Computed values

Q: What does PBE give for HoSF (space group P4/nmm, no. 129)?
A: The bulk modulus is 109 GPa.

Task: estimate the r2SCAN+rVV10 result for Gd2OS2 (space group P2_1/c, no. 14).
Answer: bulk modulus 96 GPa

Task: estimate the r2SCAN+rVV10 result for KNa2AuO2 (space group Pnnm, no. 58).
Answer: bulk modulus 38 GPa

Task: estimate the r2SCAN+rVV10 result for Bi25O24Cl27 (space group Pm, no. 6) (nonmagnetic calculation).
Answer: bulk modulus 31 GPa

Task: estimate the PBE result for GdPd2Si (space group Pnma).
Answer: bulk modulus 121 GPa

Task: estimate the r²SCAN result for Pb2BrClF2 (space group P4/nmm, no. 129) (nonmagnetic calculation).
Answer: bulk modulus 42 GPa

Q: What does r2SCAN+rVV10 give for In2Po2Se (space group Cc, no. 9)?
A: The bulk modulus is 24 GPa.

Task: estimate the r²SCAN result for CaZn2P2 (space group P-3m1, no. 164).
Answer: bulk modulus 74 GPa

Task: estimate the r²SCAN result for CaRh2As2 (space group I4/mmm).
Answer: bulk modulus 91 GPa

Task: estimate the r²SCAN result for LiIr (space group P6_3/mmc, no. 194).
Answer: bulk modulus 157 GPa

Task: estimate the r²SCAN result for RhIr3Ge2Si2 (space group Pm, no. 6).
Answer: bulk modulus 193 GPa

Task: estimate the r2SCAN+rVV10 result for PbC6Cl2 (space group R-3m, no. 166).
Answer: bulk modulus 68 GPa

Task: estimate the r²SCAN result for CrFeCoSi (space group F-43m).
Answer: bulk modulus 249 GPa

Task: estimate the r²SCAN result for NaOH (space group P6_3/mcm, no. 193).
Answer: bulk modulus 43 GPa

Q: What does r2SCAN+rVV10 give for GdNiCuZnGa2 (space group Cmcm, no. 63)?
A: The bulk modulus is 104 GPa.

Q: What does r2SCAN+rVV10 give for V3Fe2RuSb3 (space group Imm2, no. 44)?
A: The bulk modulus is 105 GPa.